formula  symmetry  case  theory  result
wurtzite cadmium sulphide  No. 186  Ta-for-Cd substitution (Ta_Cd)  DFT-HSE06  minimum Ta–S interatomic distance in charge state +3 2.28 Å; Δr(Ta) from the lattice site, q = +3 0.02 Å; minimum Ta–S interatomic distance in charge state +2 2.36 Å; Δr(Ta) from the lattice site, q = +2 0.03 Å
tungstenite (tungsten disulfide)  No. 194  Ta interstitial (Ta_i)  DD-RSH-CAM  minimum Ta–S interatomic distance in charge state +2 2.49 Å; minimum Ta–S interatomic distance in charge state 0 2.30 Å; minimum Ta–S interatomic distance in charge state -1 2.29 Å